Computed values

IrPTe (Pbca), (001) slab by r²SCAN => ionization potential 5.09 eV
Cu₂HgSnTe₄ (I4̄2m), (001) slab by r²SCAN => ionization potential 4.80 eV
SrHf(BO3)2 (R-3), (01-12) surface by r²SCAN => ionization potential 7.52 eV
Cs2SnCl4 (I4/mmm), (110) surface by r2SCAN+rVV10 => ionization potential 5.35 eV
calcium titanate (CaTiO₃) (R3̄c), (101̄4) slab by r²SCAN => ionization potential 6.73 eV
InAsTe (Pnma), (001) slab by r2SCAN+rVV10 => ionization potential 5.26 eV
ZnHfN₂ (Pna2₁), (110) slab by r²SCAN => ionization potential 4.55 eV
MgPt₃O₆ (Cmmm), (021) slab by r²SCAN => ionization potential 5.97 eV
HgMo₃Se₆ (C2/m), (001) slab by r2SCAN+rVV10 => ionization potential 5.27 eV
AgScS2 (Pnma), (100) surface by r²SCAN => ionization potential 6.44 eV
PtGeS (Pca2₁), (010) slab by r2SCAN+D4 => ionization potential 5.84 eV
Na₂CdSnS₄ (Pmn2₁), (010) slab by r2SCAN+rVV10 => ionization potential 5.32 eV
molybdenum monoxide (MoO) (P4₂/mmc), (101) slab by r2SCAN+U => ionization potential 4.32 eV
Sr₄As₂O (I4/mmm), (001) slab by r2SCAN+rVV10 => ionization potential 3.24 eV
KMg₂ScS₄ (P3̄m1), (011̄2) slab by r²SCAN => ionization potential 4.78 eV
NaSbP₂S₆ (P2₁), (101̄) slab by r²SCAN => ionization potential 6.38 eV
Pb₂Re₂O₉ (I4̄), (110) slab by r²SCAN => ionization potential 7.47 eV
orthorhombic NaTaO3 (Pnma), (110) surface by r²SCAN => ionization potential 5.58 eV
Tl₂ZrSe₃ (P2₁/m), (001) slab by r²SCAN => ionization potential 4.28 eV
Sr₂Ir₃O₈ (C2/m), (100) slab by r²SCAN => ionization potential 2.02 eV
SrCuSF (P4/nmm), (102) surface by r²SCAN => ionization potential 3.32 eV
bismuth oxide (Bi₂O₃) (C2/c), (001) slab by r2SCAN+rVV10 => ionization potential 5.24 eV
AgIn₂AsTe₂ (I4̄m2), (001) slab by r2SCAN+rVV10 => ionization potential 5.00 eV
NiTiO3 (R3c), (11-20) surface by r²SCAN => ionization potential 6.28 eV